DFT results

We ran hybrid DFT (HSE06) on monoclinic SrN₆ [P2₁/m] (+1% [100] uniaxial strain) and found that its calculated bandgap is 5.19 eV.

We ran hybrid DFT (HSE06) on cubic zirconium dodecaboride (ZrB₁₂) [Fm3̄m] (biaxial ε_∥ = +2.4%, (111) plane) and found that its calculated bandgap is 0.00 eV. In the lab, unstrained ZrB12 (Fm-3m) shows a band gap of 0 eV (a metal, no gap).